DFT results

At the AM05 level, the (11-20) surface of Hf4GeC2Bi [P-6m2] (5.0 Å film) shows a work function of 3.29 eV.

According to DFT-LDA, the Ag3Cu (100) surface [P4/nmm] (film thickness 7.1 Å) has a density of states within about 0.2 eV of the Fermi level of 0.298 states/eV per atom.

According to r2SCAN+rVV10, a Mn substitutional on Mg in antifluorite dimagnesium carbide (1/32 substitution) has a net spin moment of the cell of 5 μB and a largest spin moment on one atom of 4.035 μB.

At the hybrid DFT (HSE06) level, Ag4Zn2SnSiO8 [P1] shows a density of 6.116 g/cm³, a mean distance to the nearest neighbour of 1.956 Å, a lattice constant a of 5.572 Å, a lattice constant b of 5.686 Å, a lattice constant c of 7.175 Å and a mean distance from Si to its 4 nearest neighbours of 1.643 Å.

According to r2SCAN+rVV10, Ni6HfGe4 [P-6m2] has a density of states within about 0.4 eV of the Fermi level of 0.476 states/eV per atom.

According to DFT (r2SCAN), Sb substituting for Sn (next to 4 Ge) in Sn2Ge5Si [P3m1] (25% Sb) has a lattice constant a of 4.172 Å, a lattice constant c of 13.64 Å, a mean distance from the doped site to its 4 nearest neighbours of 2.661 Å and a change in volume per atom of 1.127 %.

According to DFT (r2SCAN), BiSbGa2O6 [Cm] has a hole mass (harmonic mean over directions) of 1.212 m_e.

According to WC, the CuPt-ordered InP0.5As0.5 (11-20) surface (film thickness 4.2 Å) has an electron affinity of 3.43 eV.